monoclinic LiCrBr4 (space group P2/m, No. 10), 2D sheet, 1 layer / rVV10 / formation energy -1.22 eV/atom
monoclinic SrTaF7 (space group P21/m, No. 11) / r2SCAN / formation energy -3.83 eV/atom
rhombohedral Ni2AuIn4 (space group R-3m, No. 166) / r2SCAN / formation energy -0.17 eV/atom
monoclinic V3Cr3W2 (space group C2, No. 5) / RPA@r2SCAN / formation energy -0.04 eV/atom
hexagonal NbCrGaC (space group P63mc, No. 186) / PBEsol / formation energy -0.36 eV/atom
tetragonal CoNi2Cu (space group P4/mmm, No. 123) / LDA (remark: doubtful: it includes the strain energy of another functional's geometry) / formation energy 0.01 eV/atom
rhombohedral Pt3Cu4Al (space group R3m, No. 160) / vdW-DF3-opt1 (remark: doubtful: it includes the strain energy of another functional's geometry) / formation energy -0.11 eV/atom
orthorhombic Cs2CuNbS4 (space group Fddd, No. 70) / PBEsol / formation energy -1.13 eV/atom
monoclinic PdTe5 (space group P2/m, No. 10) / PET-OMat-S (machine-learned potential) / formation energy -0.16 eV/atom
monoclinic KTcO3 (space group P21/m, No. 11) / HSE06 (remark: doubtful: it includes the strain energy of another functional's geometry) / formation energy -1.66 eV/atom
orthorhombic VCoGe (space group Pnma, No. 62) / SOGGA (remark: doubtful: it includes the strain energy of another functional's geometry) / formation energy -0.42 eV/atom
CoGe (space group Pnma) / LDA (remark: doubtful: it includes the strain energy of another functional's geometry) / formation energy -0.22 eV/atom